r2SCAN meta-GGA predicts that BaCa2V2O8 (R-3) has a ΔHf of -3.12 eV per atom.